P2S5 in C2/c
functional: r²SCAN+rVV10 shifted to the HSE06 gap
refractive index n for 589 nm light polarised at 13° to the c axis: 2.38
n(589 nm) at 40° from the a axis: 2.68
refractive index n_b at 589 nm: 2.72

KAg(SO4)2 in P-1, triclinic
functional: r²SCAN shifted to the HSE06 gap
refractive index n for 589 nm light polarised at 50° to the c axis: 1.64
n(589 nm) at 35° from the a axis: 3.15
n(589 nm) at 43° from the b axis: 3.92

Na2CeCo3F12 in R-3m, rhombohedral
functional: r²SCAN+U shifted to the HSE06 gap
RI at 589 nm (polarization ⊥ c): 1.48
refractive index along the c axis at 589 nm: 1.50

Ca2ZnZrS5 in Cmc21
functional: r²SCAN shifted to the HSE06 gap
refractive index along the a axis at 589 nm: 2.89
refractive index n_b at 589 nm: 2.74
refractive index along the c axis at 589 nm: 2.75

Cu2MnSnTe2S2 in C2, monoclinic
functional: r²SCAN shifted to the HSE06 gap
n(589 nm) at 32° from the a axis: 2.98
refractive index n_b at 589 nm: 3.07
refractive index n for 589 nm light polarised at 58° to the c axis: 3.59

YbYAl6(BO3)8 in R32, rhombohedral
functional: r²SCAN shifted to the HSE06 gap
RI at 589 nm (polarization ⊥ c): 1.69
refractive index along the c axis at 589 nm: 1.62

C8H9F8N4NiP in P4/nmm, tetragonal
functional: r²SCAN+rVV10 shifted to the HSE06 gap
RI at 589 nm (polarization ⊥ c): 1.65
refractive index along the c axis at 589 nm: 1.73

C6H8N2O2 in P21/c
functional: r²SCAN+rVV10 shifted to the HSE06 gap
refractive index n for 589 nm light polarised at 39° to the c axis: 1.54
refractive index n_b at 589 nm: 2.01
n(589 nm) at 51° from the a axis: 2.51

CeTi2O5 in P-1
functional: r²SCAN+U shifted to the HSE06 gap
refractive index n for 589 nm light polarised at 12° to the c axis: 1.77
n(589 nm) at 12° from the a axis: 2.16
refractive index at 589 nm nearly normal to the ac plane: 2.42

Rb4ZnF6 in R-3c
functional: r²SCAN shifted to the HSE06 gap
RI at 589 nm (polarization ⊥ c): 1.45
refractive index along the c axis at 589 nm: 1.46

EuYbI4 in P2/m, monoclinic
functional: r²SCAN+rVV10 shifted to the HSE06 gap
refractive index along the a axis at 589 nm: 1.93
refractive index n_b at 589 nm: 2.06
refractive index along the c axis at 589 nm: 2.07

Cs3CeAc2O6 in C2/m, monoclinic
functional: r²SCAN+U shifted to the HSE06 gap
index of refraction at 589 nm for light polarized perpendicular to the ab-plane: 1.88
refractive index along the a axis at 589 nm: 1.94
refractive index n_b at 589 nm: 1.94

C18H32MnN2O8P2 in P-1, triclinic
functional: r²SCAN+rVV10 shifted to the HSE06 gap
n(589 nm) at 27° from the b axis: 1.55
n(589 nm) at 32° from the a axis: 1.69
refractive index n for 589 nm light polarised at 35° to the c axis: 1.79

SrSnSe2 in Cm, monoclinic
functional: r²SCAN+rVV10 shifted to the HSE06 gap
refractive index n_b at 589 nm: 3.88
refractive index n for 589 nm light polarised at 20° to the c axis: 3.84
n(589 nm) at 19° from the a axis: 3.98

Sr6BiAl(BO3)6 in R-3, rhombohedral
functional: r²SCAN shifted to the HSE06 gap + spin-orbit coupling
RI at 589 nm (polarization ⊥ c): 1.77
refractive index along the c axis at 589 nm: 1.80

Ca3P2S8 in P-3m1, trigonal
functional: r²SCAN shifted to the HSE06 gap
RI at 589 nm (polarization ⊥ c): 2.39
refractive index along the c axis at 589 nm: 2.44

CoPO4 in Pna21
functional: r²SCAN+U shifted to the HSE06 gap
refractive index along the a axis at 589 nm: 1.90
refractive index n_b at 589 nm: 1.86
refractive index along the c axis at 589 nm: 1.89

CsTlCdCl6 in P312, trigonal
functional: r²SCAN+rVV10 shifted to the HSE06 gap
RI at 589 nm (polarization ⊥ c): 1.78
refractive index along the c axis at 589 nm: 1.77

KBaTiF6 in C2/c, monoclinic
functional: r²SCAN+U shifted to the HSE06 gap
refractive index n for 589 nm light polarised at 14° to the c axis: 1.44
n(589 nm) at 14° from the a axis: 1.46
refractive index n_b at 589 nm: 1.46

Mg3IrO6 in R-3, rhombohedral
functional: r²SCAN shifted to the HSE06 gap
RI at 589 nm (polarization ⊥ c): 3.39
refractive index along the c axis at 589 nm: 3.12

Na2Cu3O4 in C2/m, monoclinic
functional: r²SCAN shifted to the HSE06 gap
principal refractive index at 589 nm (axis close to the bc-plane normal): 2.05
refractive index n_b at 589 nm: 2.25
refractive index n for 589 nm light polarised at 5° to the c axis: 2.62

CaCoP2O7 in P-1, triclinic
functional: r²SCAN+U shifted to the HSE06 gap
n(589 nm) at 35° from the a axis: 1.69
refractive index n for 589 nm light polarised at 29° to the c axis: 1.70
n(589 nm) at 9° from the b axis: 1.72

C18H15NO5 in Cc, monoclinic
functional: r²SCAN+rVV10 shifted to the HSE06 gap
refractive index along the c axis at 589 nm: 1.64
refractive index n_b at 589 nm: 1.73
n(589 nm) for E ⊥ bc: 1.87

SbICl6 in P-1, triclinic
functional: r²SCAN+rVV10 shifted to the HSE06 gap
n(589 nm) at 25° from the b axis: 1.87
n(589 nm) at 13° from the a axis: 2.08
refractive index n for 589 nm light polarised at 40° to the c axis: 2.50